Simulation summary

We ran DFT-r2SCAN on AgCd2AlTe4 in #121 and found that its shear modulus is 15 GPa and its Young's modulus is 41 GPa.
When ErCrF6 in #225 is calculated with r2SCAN+U, the shear modulus is 44 GPa and the Young's modulus is 115 GPa.
We ran DFT-r2SCAN on Zr2SnN in #194 and found that its shear modulus is 78 GPa and its Young's modulus is 199 GPa.
We ran DFT-r2SCAN on BaRu2Sb2 in #139 and found that its shear modulus is 36 GPa and its Young's modulus is 90 GPa.
We ran DFT-r2SCAN on Pt2AgIn in #123 and found that its shear modulus is 58 GPa and its Young's modulus is 156 GPa.
When NaHf3N4 in #194 is calculated with DFT-r2SCAN, the shear modulus is 99 GPa and the Young's modulus is 247 GPa.
We ran DFT-r2SCAN on RhHf7(P2O7)8 in #1 and found that its shear modulus is 36 GPa and its Young's modulus is 75 GPa.
We ran DFT-r2SCAN on CaCu5-type ThIr5 and found that its shear modulus is 105 GPa and its Young's modulus is 278 GPa.
When SbTeS5 in #1 is calculated with r2SCAN+rVV10, the shear modulus is 5 GPa and the Young's modulus is 14 GPa.
We ran DFT-PBEsol on calcium orthostannate (Ca2SnO4) in #55 and found that its shear modulus is 67 GPa and its Young's modulus is 172 GPa.
When YFe3 in #166 is calculated with DFT-r2SCAN, the shear modulus is 55 GPa and the Young's modulus is 142 GPa.
We ran r2SCAN+rVV10 on Nb3Se4S2 in #12 and found that its shear modulus is 28 GPa and its Young's modulus is 70 GPa.
When CoNiAs in #38 is calculated with DFT-r2SCAN, the shear modulus is 52 GPa and the Young's modulus is 141 GPa.
When La3BiCu2O8 in #99 is calculated with DFT-r2SCAN, the shear modulus is 57 GPa and the Young's modulus is 151 GPa.
When TaNi5Cu2 in #139 is calculated with DFT-r2SCAN, the shear modulus is 88 GPa and the Young's modulus is 231 GPa.
When ZnInAlO4 in #63 is calculated with DFT-r2SCAN, the shear modulus is 70 GPa and the Young's modulus is 185 GPa.
We ran DFT-r2SCAN on Cu2ZnO4 in #141 and found that its shear modulus is 40 GPa and its Young's modulus is 105 GPa.
We ran r2SCAN+U on high-pressure clinoenstatite (magnesium metasilicate) in #15 and found that its shear modulus is 84 GPa and its Young's modulus is 205 GPa. Measurements on MgSiO3 (perovskite, Pnma) find a shear modulus of 184 GPa (isotropic aggregate value). Measurements on MgSiO3 (phase not stated) find a Young's modulus of 90 GPa (ceramic).
When anhydrite II (calcium sulfate) is calculated with r2SCAN+rVV10, the shear modulus is 34 GPa and the Young's modulus is 89 GPa. In the lab, it shows a shear modulus of 34 GPa (anhydrite) and a Young's modulus of 87 GPa (anhydrite).
We ran DFT-r2SCAN on Sr17Cu18AuP18 in C2 and found that its shear modulus is 48 GPa and its Young's modulus is 118 GPa.
We ran DFT-r2SCAN on NiPdGe in #62 and found that its shear modulus is 49 GPa and its Young's modulus is 134 GPa.
When Ba4Nb2WO12 in #160 is calculated with r2SCAN+rVV10, the shear modulus is 67 GPa and the Young's modulus is 170 GPa.
When Cu2IrO6 in #58 is calculated with DFT-r2SCAN, the shear modulus is 60 GPa and the Young's modulus is 154 GPa.
When Pb3SnTe4 in #166 is calculated with r2SCAN+rVV10, the shear modulus is 28 GPa and the Young's modulus is 71 GPa.
When TaCo2B2 in #12 is calculated with DFT-r2SCAN, the shear modulus is 114 GPa and the Young's modulus is 295 GPa.
When Ti4TaN4 in #87 is calculated with DFT (LDA), the shear modulus is 166 GPa and the Young's modulus is 418 GPa.
When MnFeAl in #47 is calculated with DFT-r2SCAN, the shear modulus is 72 GPa and the Young's modulus is 180 GPa.
When wurtzite-stannite copper zinc germanium sulfide in #31 is calculated with DFT-r2SCAN, the shear modulus is 37 GPa and the Young's modulus is 97 GPa.
When W2AlSi3 in P4mm is calculated with DFT-r2SCAN, the shear modulus is 158 GPa and the Young's modulus is 381 GPa.
When kusachiite (copper bismuth oxide) is calculated with DFT-r2SCAN, the shear modulus is 28 GPa and the Young's modulus is 73 GPa.
When Zr2Rh3Pd3 in Pmmm is calculated with DFT-r2SCAN, the shear modulus is 95 GPa and the Young's modulus is 247 GPa.
We ran DFT-r2SCAN on Ti5Sn2C3 in R-3m and found that its shear modulus is 114 GPa and its Young's modulus is 277 GPa.